Pb$_3$C$_2$Ge [P3m1], +4.5% uniaxial deformation along [0001], cell otherwise fixed; r2SCAN+rVV10; density of electronic states g(E) within roughly 0.2 eV on either side of the Fermi level 0.269 states/eV per atom